DFT results

Crystal  Space group  Case  Functional  Remark  A(⁹¹Zr) principal value (smallest in magnitude) [MHz]  Intermediate-magnitude principal value of the ⁹¹Zr hyperfine tensor [MHz]  A(⁹¹Zr) principal value (largest in magnitude) [MHz]
monoclinic zirconia  No. 14  Zr-site Al, charge 0, spin 1/2, about C1 symmetry, nucleus: Zr with 7 O at 2.03 to 2.34 Å, 2.34 Å from the atom with the most spin  HSE06  a lower, rearranged state exists; the isotropic part is numerically unsure by about 3 MHz; the isotropic part lacks core polarization  8.17  8.59  10.3
HZO  No. 7  Hf-site Ga, polar orthorhombic phase, Hf and Zr in alternate (001) planes, charge -2, spin 1/2, about C1 symmetry, nucleus: Zr with 7 O at 2.01 to 2.29 Å, 3.46 Å from the atom with the most spin  HSE06  this charge is never the stable one; the isotropic part is numerically unsure by about 3 MHz; the isotropic part lacks core polarization  -2.77  -3.48  -4.95